iridium platinum silicide (IrPtSi2) (space group #31) | revTPSS (remark: doubtful: the average over energy may be far from the value at the Fermi level itself, and can even change the other way) | density of states within about 0.4 eV of the Fermi level: 0.146 states/eV per atom
zinc hafnium tin oxide (Zn4HfSnO8) (space group #216) | GGA-PBEsol (remark: doubtful) | mean electronic relative permittivity: 5.067 | long-wavelength refractive index (mean over directions): 2.251
Nb-Co-Sn compound NbCoSn (space group #216), (110) facet, 10.4 Å thin film | GGA-PBEsol | mean distance to the nearest neighbour: 2.471 Å | distance between the film's outermost nuclei: 8.726 Å | shortest distance between two atoms: 2.367 Å
MgV2O6 (space group C2/m), (010) surface, 3.5 Å film | GGA-PBE | mean distance to the nearest neighbour: 1.732 Å | distance between the film's outermost nuclei: 2.371 Å | shortest distance between two atoms: 1.667 Å
molybdenum nickel silicide (MoNiSi) (space group #216), gallium substitutional on silicon, 25% Ga substitution | r²SCAN | density of states within about 0.4 eV of the Fermi level: 0.641 states/eV per atom | spin polarisation near the Fermi level: 55.81 % | net spin moment of the cell: 6.793 μB | largest spin moment on one atom: 1.377 μB
InGaAsSb (space group #156), (11-20) facet, 8.6 Å thin film | GGA-PBEsol | surface energy: 0.5 J/m²
strontium tantalum oxide (Sr2Ta2O7) (space group #227), neutral missing strontium atom, cell size N_atoms = 44 | GGA-PBE | theoretical widest gap near the Fermi level: 2.484 eV | theoretical gap between filled and empty levels: 0.000 eV; vs observed: undoped Sr2Ta2O7 (Cmcm): band gap = 4.6 eV (powder)
Mg-Ag compound MgAg3, thin film exposing the (100) face, approximately 8 Å thick | DFT-LDA (remark: doubtful) | density of states within about 0.2 eV of the Fermi level: 0.316 states/eV per atom
ZrSnS2Se2 (space group #10), atomically thin sheet, 2 layers thick | DFT-LDA | work function: 6.3 eV
ZnCdNi4O8 (space group I-4m2) | CHGNet 0.3.0 (machine-learned potential) | shear modulus (Hill average): 26.93 GPa | Young's modulus (Hill average): 74.56 GPa | highest zone-centre vibration of the computed cell: 593.7 cm⁻¹ | Poisson's ratio (Hill average): 0.384 | longitudinal speed of sound in a polycrystal: 4.957 km/s | transverse speed of sound in a polycrystal: 2.149 km/s
ordered Si0.5Ge0.5 (space group #6), phosphorus substitutional on silicon (site 4 of 4), 1/16 substitution | GGA-PBE | lattice constant a: 6.828 Å | lattice constant b: 4.001 Å | lattice constant c: 6.836 Å | mean distance from the doped site to its 4 nearest neighbours: 2.413 Å | change in volume per atom: -0.213 %
Al-Cu compound AlCu (space group #166) | GGA-PBEsol | formation energy: -0.1 eV per atom; vs observed: AlCu (η2, C2/m): formation enthalpy = -39.9 kJ/mol, or -0.207 eV/atom